| compound | case | theory | remark | s-orbital spin population in the atom's PAW sphere [electrons] | p-electron spin moment of the atom within its PAW sphere [electrons] | d-projected spin population within the atomic PAW sphere [electrons] |
|---|---|---|---|---|---|---|
| InGaZnO4 with an amorphous structure | Zn atom (neighbours O at 1.86, 1.97, 2.01 and 2.06 Å; H at 1.85 Å; nearest metal Zn at 2.81 Å; 1.85 Å from the defect) at interstitial H (charge 0; as H on metal; nearest metals Zn at 1.9 Å, In at 2.7 Å, Ga at 2.9 Å, Ga at 3.2 Å and In at 3.2 Å) | DFT-r2SCAN | a learned potential made the glass; the structure isn't a minimum in HSE06; this form is never the stable one in HSE06 | -0.014 | 0.000 | 0.065 |